Task: estimate the HSE06 on r²SCAN geometries result for an O atom (neighbours Zn at 1.85 Å (which has 3 O), Zn at 1.93 Å (4 O), In at 2.04 Å (4 O); 2.91 Å from the defect) at an O vacancy (charge 0; the missing O was bonded to 1 In and 1 Ga; nearest metals In at 1.6 Å, Ga at 1.6 Å, In at 3.2 Å, Zn at 3.6 Å and Ga at 3.8 Å) in a-InGaZnO4 (low density, 4.75 g/cc) (remark: such values missed their lab check; a learned potential made the glass).
Answer: quadrupole coupling C_Q of ¹⁷O 5.44 MHz and field-gradient asymmetry η 0.35